Computed values

Within HISS, AgCaS3Y (space group P21/m, No. 11) is found to have a theoretical band gap Eg of 2.37 eV.